Simulation summary

chalcopyrite copper aluminum diselenide(101) | r²SCAN+rVV10 | specific surface energy: 0.62 J/m^2